Calculated properties

Crystal, Space group, Method, Remark, Surface energy per unit area [J m⁻²]
As1 B2 P1 (101), I4̄2d, DFT (r2SCAN), may be polar, 1.99